DFT results

[DD-RSH-CAM] AlB3N4 in P-4m2: calculated energy band gap = 5.56 eV
[PET-OMAD-S (machine-learned potential)] ScPt2Al3 in P6/mmm: bulk elastic modulus = 134 GPa